First-principles data

Compound  Symmetry  System  Theory  Result
Te  #221  (111) surface, 14.5 Å thin film  MACE-MPA-0 (machine-learned potential)  surface energy γ 0.3 J m⁻²
AlInN₂  #156  (112̄0) surface, 10.0 Å thin film  PBEsol+D3  conduction band minimum below the vacuum level 4.2 eV
Cd₃SSeTe  #156  point defect As_S (site 2 of 2), 1 out of 6  MACE-MPA-0 (machine-learned potential)  substitutional energy 1.1 eV
Hg3Zn3Se3TeS2  P31m  -  PBE  density 6.384 g cm⁻³; mean nearest-neighbour (NN) spacing 2.514 angstrom; a-axis length 7.265 angstrom; c-axis length 6.979 angstrom; avg. distance from Te to its 4 NNs 2.754 angstrom; avg. distance from S to its 4 NNs 2.467 angstrom